DFT results

Hf8In2C3N3 (P-3m1) was studied in r2SCAN, where its electrons per atom (filled shells, Hf 5d) equals 2.7, its band centre from the Fermi level (filled shells, Hf 5d) equals -3.61 eV, its electrons per atom (filled shells, In 5s) equals 1.1, its band centre from the Fermi level (filled shells, In 5s) equals -5.78 eV, its electrons per atom (filled shells, In 5p) equals 2.2 and its band centre from the Fermi level (filled shells, In 5p) equals -2.94 eV.
Within r2SCAN, Hf2Na6O7 (P-1) is found to have an electrons per atom (filled shells, Hf 5d) of 1.8, a band centre from the valence band top (filled shells, Hf 5d) of -2.43 eV, an electrons per atom (filled shells, O 2p) of 5.1 and a band centre from the valence band top (filled shells, O 2p) of -1.39 eV.